HSE12 run on VTe2 (P-3m1) finished: calculated Eg = 0.00 eV
HSEsol run on AlB2-type TaB2 (P6/mmm) finished: calculated Eg = 0.00 eV [expt.: band gap = 0 eV (metallic, no gap)]